Computed values

InGaZnO4 in the amorphous phase, O atom (bonded to 2 In and 1 Ga; 3.28 Å from the defect) at interstitial H (charge +1; as a hydroxyl; nearest metals Ga at 2.5 Å, Zn at 2.5 Å, Zn at 2.5 Å, Zn at 2.6 Å and Ga at 3.0 Å) by LAK on r²SCAN geometries (remark: such values missed their lab check; a learned potential made the glass) -> C_Q (e²qQ/h) of ¹⁷O 4.55 MHz
α-quartz SiO2 [P3221], Be on Si's site, charge -1, spin 1/2, about C1 symmetry, nucleus: O with 2 Si at 1.61 to 1.63 Å, 4.8 Å from the atom with the most spin by DD-PBE0 on HSE06 geometries -> a_iso(¹⁷O) -7.82 MHz, oxygen-17 anisotropic hyperfine constant b, defined by A∥ = a + 2b -3.19 MHz, ¹⁷O quadrupole coupling constant -5.72 MHz, spin density integrated over the atom's Voronoi cell 0.016 electrons